First-principles data

Crystal & Case & Method & Remark & Energy change on moving the solute from an interstitial site in bulk Rh to the segregation site [eV] \\
\hline
boron solute at the Σ11[1-10](113) symmetrical tilt grain boundary in face-centered cubic rhodium & substituting for Rh 0.3 Å from the boundary plane, one solute atom per 0.84 nm² & DFT (r2SCAN) & this method missed its lab check; the solute relaxes over 1 Å off that site & 0.45 \\